{"compound": "Cu2AlS3", "space_group": "#8", "method": "r2SCAN", "a-axis lattice constant [Å]": 6.466, "length of lattice vector b [Å]": 11.15, "lattice parameter c [Å]": 3.651, "density ρ [g/cc]": 3.825, "mean NN distance [Å]": 2.256, "mean bond length at the Al site for 4-fold coordination [Å]": 2.267}
{"compound": "NaLiBe2As2", "space_group": "#164", "method": "PBEsol", "a-axis lattice constant [Å]": 3.781, "lattice parameter c [Å]": 8.067, "density ρ [g/cc]": 3.288, "mean NN distance [Å]": 2.439}
{"compound": "BeZn4SeTe4", "space_group": "#44", "system": "+1.5% biaxial strain in the (100) plane", "method": "r2SCAN", "a-axis lattice constant [Å]": 4.158, "length of lattice vector b [Å]": 4.259, "lattice parameter c [Å]": 30.15, "density ρ [g/cc]": 5.348, "mean NN distance [Å]": 2.559, "distance from zinc to the closest atom in its first coordination shell [Å]": 2.504}
{"compound": "zircon-type HfSiO4", "system": "+1% biaxial strain in the (001) plane", "method": "r2SCAN", "a-axis lattice constant [Å]": 6.648, "lattice parameter c [Å]": 5.936, "density ρ [g/cc]": 6.851, "mean NN distance [Å]": 1.712, "distance from hafnium to the closest atom in its first coordination shell [Å]": 2.142, "longest Hf bond length in the first coordination shell [Å]": 2.255, "measured": "unstrained HfSiO4 (hafnon, zircon type, I41/amd): a = 6.58, c = 5.98 Å (X-ray diffraction); unstrained HfSiO4 (tetragonal, I41/amd): density = 7 g/cm³ (298 K)"}
{"compound": "LiCuSc2Se4", "space_group": "#121", "method": "HSE06", "a-axis lattice constant [Å]": 5.935, "lattice parameter c [Å]": 11.55, "density ρ [g/cc]": 3.889, "mean NN distance [Å]": 2.514}
{"compound": "GeSi8C", "space_group": "R3m", "method": "r2SCAN", "a-axis lattice constant [Å]": 3.728, "lattice parameter c [Å]": 45.93, "density ρ [g/cc]": 2.787, "mean NN distance [Å]": 2.225}
{"compound": "Ti3VC2N2", "space_group": "P4mm", "method": "r2SCAN", "a-axis lattice constant [Å]": 2.991, "lattice parameter c [Å]": 8.508, "density ρ [g/cc]": 5.380, "mean NN distance [Å]": 2.080}
{"compound": "Ge6SiC", "space_group": "#160", "system": "-1% uniaxial strain along [0001]", "method": "r2SCAN", "a-axis lattice constant [Å]": 3.828, "lattice parameter c [Å]": 37.03, "density ρ [g/cc]": 5.045, "mean NN distance [Å]": 2.242, "distance from silicon to the closest atom in its first coordination shell [Å]": 1.882, "longest Si bond length in the first coordination shell [Å]": 1.882}
{"compound": "YSc2InN4", "space_group": "#47", "system": "+2.25% biaxial strain in the (010) plane", "method": "r2SCAN", "a-axis lattice constant [Å]": 3.370, "length of lattice vector b [Å]": 4.630, "lattice parameter c [Å]": 6.665, "density ρ [g/cc]": 5.583, "mean NN distance [Å]": 2.315, "distance from yttrium to the closest atom in its first coordination shell [Å]": 2.315}
{"compound": "MgCd3STe3", "space_group": "#6", "method": "r2SCAN", "a-axis lattice constant [Å]": 7.764, "length of lattice vector b [Å]": 4.504, "lattice parameter c [Å]": 7.772, "density ρ [g/cc]": 5.021, "mean NN distance [Å]": 2.672, "angle between the a and c axes of the conventional cell [deg]": 109.1}
{"compound": "SrTa2O6", "space_group": "#12", "method": "r2SCAN", "a-axis lattice constant [Å]": 9.983, "length of lattice vector b [Å]": 3.864, "lattice parameter c [Å]": 7.559, "density ρ [g/cc]": 6.848, "mean NN distance [Å]": 1.946, "angle between the a and c axes of the conventional cell [deg]": 114.9}
{"compound": "Hf2NbRh6Zn3", "space_group": "#71", "system": "-0.75% uniaxial strain along [010]", "method": "r2SCAN", "a-axis lattice constant [Å]": 4.406, "length of lattice vector b [Å]": 6.148, "lattice parameter c [Å]": 13.21, "density ρ [g/cc]": 11.72, "mean NN distance [Å]": 2.666, "distance from rhodium to the closest atom in its first coordination shell [Å]": 2.649}